zinc-blende InP (F-43m), Ca on In's site | r2SCAN+rVV10 | nearest-neighbour Ca–P distance, charge state 0: 2.71 Å | off-center distance of the Ca dopant, charge state 0: 0.48 Å | nearest-neighbour Ca–P distance, charge state -1: 2.68 Å | off-center distance of the Ca dopant, charge state -1: 0.16 Å